At the BEEF-vdW level, Co4Fe4PdPt3Ni4 in C2/m, No. 12 (remark: doubtful: it includes the strain energy of another functional's geometry) shows an alloy formation enthalpy from the P2/m parent compounds CoFePdNi and CoFePtNi of -0.295 meV per atom.